| Compound | Symmetry | Case | Method | Remark | Result | experiment |
|---|---|---|---|---|---|---|
| TiGe | F4̄3m, No. 216 | - | DFT (PBE) | - | volume 25.0 Å³ per atom | - |
| AlInAsSb | Pmm2, No. 25 | - | DFT (PBE) | - | lowest optical phonon at the zone centre (negative if imaginary) 54.48 cm⁻¹ | - |
| Ti₂ZrHfN₄ | Fmmm, No. 69 | - | MACE-MPA-0 (machine-learned potential) | - | volume 10.9 Å³ per atom | - |
| SnGeBi₂Te₅ | R3m, No. 160 | -1.5% equibiaxial strain in (0001) | DFT-LDA | - | volume 30.9 Å³ per atom | - |
| TiHfSi₂ | P2₁/m, No. 11 | (001) plane strained biaxially by +1.6%, remaining dimensions unchanged | DFT (PBEsol) | doubtful | energy relative to the unstrained cell 8.839 meV/atom | - |
| SnGeSb₄Te₈ | - | sheet | HSE06 hybrid DFT | - | calculated band gap 0.77 eV | - |
| W2Mo2S7Se | Cm | +1% uniaxial strain along [001], other dimensions held | MACE-MPA-0+D3(BJ) (machine-learned potential) | - | energy relative to the unstrained cell 1.391 meV/atom; uniaxial stress, positive in tension 2.428 GPa | - |
| AlB₂N₃ | Cm, No. 8 | [010]–[100] shear strain: +1.2% | rev-vdW-DF2 | - | energy relative to the unstrained cell 0.219 meV/atom; shear stress 0.669 GPa | - |
| NiCoFe₂ | P4/mmm, No. 123 | -2.25% uniaxial strain parallel to [100] | PET-OMat-S (machine-learned potential) | - | volume 11.3 Å³ per atom | - |
| Pd₂GeSi | P4/mmm, No. 123 | - | AM05 | - | density of states within about 0.2 eV of the Fermi level 0.429 states/eV per atom; mean Fermi velocity 6.994 10⁵ m/s | - |
| AlSc₂N₃ | Immm, No. 71 | - | DFT-LDA | - | volume 10.0 Å³ per atom | - |
| AlBNSb | R3m, No. 160 | - | r2SCAN meta-GGA | - | volume 14.9 Å³ per atom | - |
| Ni₂Ru₃ | Immm, No. 71 | - | WC | doubtful: it includes the strain energy of another functional's geometry | energy of formation 0.14 eV per atom | - |
| GaAlNAs | P6̄m2, No. 187 | - | vdW-DF-cx | - | lowest optical phonon at the zone centre (negative if imaginary) -195.7 cm⁻¹ | - |
| YGaIn₄N₆ | Cm, No. 8 | - | optB88-vdW | - | calculated band gap 0.63 eV | - |
| Mo₃WS₈ | Imm2, No. 44 | +1.2% equibiaxial strain in (010) | MACE-MPA-0+D3(BJ) (machine-learned potential) | - | energy relative to the unstrained cell 5.501 meV/atom; mean in-plane stress, positive in tension 3.998 GPa | - |
| Ba2VNiO6 | P4/mmm | - | DFT (PBE) | - | calculated band gap 0.00 eV | - |
| Re₂N₃F₃ | C2, No. 5 | - | r2SCAN meta-GGA | doubtful: it includes the strain energy of another functional's geometry | energy of formation -0.97 eV per atom | - |
| Al₂Ni | P3̄m1, No. 164 | - | DFT (PBEsol) | - | density of states within about 0.2 eV of the Fermi level 0.416 states/eV per atom | - |
| RhLi | P6̄m2, No. 187 | -3% equibiaxial strain in (0001) | PBE+rVV10L | - | volume 12.5 Å³ per atom | - |
| AlGaPAs | R3m, No. 160 | - | GW (G0W0 from PBE) | - | calculated smallest direct gap 2.265 eV | - |
| AgIrMoW | Pmm2, No. 25 | -1.6% uniaxial strain parallel to [100] | DFT-LDA | - | volume 14.8 Å³ per atom | - |
| Ni₂Co₃Fe | P3m1, No. 156 | - | PET-OMat-S (machine-learned potential) | - | shear modulus (Hill average) 82.93 GPa; Young's modulus (Hill average) 208.9 GPa; elastic constant C11 279.3 GPa; elastic constant C12 114.8 GPa; elastic constant C13 59.56 GPa; elastic constant C33 281.7 GPa | - |
| A15 SnTa₃ | - | - | DFT (PBE) | - | density of states within about 0.2 eV of the Fermi level 1.161 states/eV per atom | - |
| Ni₂CoMo₂ | I4mm, No. 107 | - | DFT (PBEsol) | - | density 9.915 g/cm³; mean distance to the nearest neighbour 2.497 Å; lattice constant a 2.590 Å; mean distance from the Mo site to its 12 nearest neighbours 2.705 Å | - |
| Hf2NbCN2 | Imm2 | - | PET-OMat-S (machine-learned potential) | - | energy of formation -1.35 eV per atom | - |
| GaAl2As3 | I-4m2 | - | DFT (PBEsol) | - | mean electron mass 0.09 electron masses | - |
| SnTiPb₂O₆ | I4mm, No. 107 | (001) plane strained biaxially by +1.5%, remaining dimensions unchanged | DFT (PBE) | - | mean electron mass 0.78 electron masses | - |
| BaPbSn2O6 | Amm2 | +1% biaxial strain in the (001) plane | GW (G0W0 from PBE) | - | calculated band gap 2.14 eV | - |
| anatase-type ZrO₂ | I4₁/amd, No. 141 | (001) plane strained biaxially by +2%, remaining dimensions unchanged | DFT (PBEsol) | - | lowest optical phonon at the zone centre (negative if imaginary) 133.3 cm⁻¹; mean electronic relative permittivity 4.494; long-wavelength refractive index (mean over directions) 2.120; birefringence (extraordinary less ordinary index) -0.036 | unstrained ZrO2 (phase not stated): electronic permittivity = 4.8 (refractive index squared), refractive index = 2.13, size of the birefringence = 0.07 |
| TiNbSiGe | Pmmm | +2% uniaxial strain along [001] | DFT (PBEsol) | - | volume 15.5 Å³ per atom | - |
| ZrCl₄ | P2/c, No. 13 | - | r2SCAN+D3(BJ) | doubtful | mean electron mass 3.11 electron masses | - |